DFT results

* Sr2SiF8 [C2/m]: HSE06 hybrid DFT shortest center-to-vertex distance in the Si coordination polyhedron 1.654 Å, longest Si bond length in the first coordination shell 1.719 Å
* Ge4Si3C [Pm]: r2SCAN meta-GGA shortest center-to-vertex distance in the Si coordination polyhedron 1.986 Å, longest Si bond length in the first coordination shell 2.456 Å
* shirokshinite (KNaMg2Si4O10F2): r2SCAN meta-GGA shortest center-to-vertex distance in the Si coordination polyhedron 1.585 Å, longest Si bond length in the first coordination shell 1.650 Å
* ordered Sn0.5Ge0.25Si0.25 [C2]: r2SCAN meta-GGA shortest center-to-vertex distance in the Si coordination polyhedron 2.376 Å, longest Si bond length in the first coordination shell 2.616 Å
* pseudowollastonite-type strontium metasilicate: r2SCAN meta-GGA shortest center-to-vertex distance in the Si coordination polyhedron 1.591 Å, longest Si bond length in the first coordination shell 1.672 Å
* Si3C [C2/m]: GGA-PBEsol shortest center-to-vertex distance in the Si coordination polyhedron 1.978 Å, longest Si bond length in the first coordination shell 2.549 Å
* thortveitite (scandium disilicate) [C2/m]: r2SCAN meta-GGA shortest center-to-vertex distance in the Si coordination polyhedron 1.610 Å, longest Si bond length in the first coordination shell 1.632 Å